Crystal & System & Method & Remark & Result \\
\hline
arsenic-doped γ-InSe, R3m, with As substituting for 6.25% of the Se atoms (1.1×10²¹ /cm³) & bulk layered crystal, periodic array of neutral dopants, site beside 3 In (in its layer's lower half, along z), at the undoped r2SCAN+rVV10 lattice, site symmetry 3m, no spin-orbit coupling & r2SCAN on r2SCAN+rVV10 geometries & not checked against measurements; another form is close in energy, and other methods may prefer it & impurity scattering potential for holes (rms matrix element times cell volume) at q = 0.37 Å⁻¹ and 0.61 eV from the valence band edge 190 eV Å³ \\
BP (F-43m) with 3.12% of the B atoms replaced by Be (1.3×10²¹ cm⁻³) & periodic array of neutral dopants, at the undoped r2SCAN lattice, no spin-orbit coupling & LAK on r2SCAN geometries & not checked against measurements & impurity scattering potential for holes (rms matrix element times cell volume) at q = 0.69 Å⁻¹ and 0.43 eV from the valence band edge 64 eV Å³ \\
B-substituted Si$_{3}$Ge (P-4m2, 0.521% of Si atoms replaced, dopant density 1.9×10²⁰ cm⁻³) & ordered alloy, periodic array of neutral dopants, site beside 4 Si, at the undoped r2SCAN lattice, site symmetry -42m, no spin-orbit coupling & TASK on r2SCAN geometries & not checked against measurements; another form is close in energy, and other methods may prefer it & impurity scattering potential for holes (rms matrix element times cell volume) at q = 0.40 Å⁻¹ and 0.08 eV from the valence band edge 100 eV Å³ \\
GaP (F-43m) with Mg on 3.12% of the Ga sites (7.7×10²⁰ cm⁻³) & periodic array of neutral dopants, at the undoped r2SCAN lattice, no spin-orbit coupling & LAK on r2SCAN geometries & not checked against measurements & impurity scattering potential for holes (rms matrix element times cell volume) at q = 0.58 Å⁻¹ and 0.27 eV from the valence band edge 47 eV Å³ \\
Fd-3m Si_(1−x)Be_x with x = 1.56% (7.7×10²⁰ substitutional Be atoms per cm³) & periodic array of neutral dopants, at the undoped r2SCAN lattice, no spin-orbit coupling & r2SCAN meta-GGA & not checked against measurements & impurity scattering potential for holes (rms matrix element times cell volume) at q = 0.58 Å⁻¹ and 0.29 eV from the valence band edge 100 eV Å³ \\
cubic SiC (3C, F-43m) doped with 7.6×10²⁰ cm⁻³ Mg (1.56% of the C sites) & periodic array of neutral dopants, at the undoped r2SCAN lattice, site symmetry 3m, no spin-orbit coupling & TASK on r2SCAN geometries & not checked against measurements; another form is close in energy, and other methods may prefer it & impurity scattering potential for holes (rms matrix element times cell volume) at q = 0.62 Å⁻¹ and 0.14 eV from the valence band edge 18 eV Å³ \\
ZnTe:Na (F-43m, N_Na = 2.8×10²⁰ cm⁻³, 1.56% of Zn sites) & periodic array of neutral dopants, at the undoped r2SCAN+rVV10 lattice, no spin-orbit coupling & r2SCAN meta-GGA & not checked against measurements & impurity scattering potential for holes (rms matrix element times cell volume) at q = 0.45 Å⁻¹ and 0.14 eV from the valence band edge 25 eV Å³ \\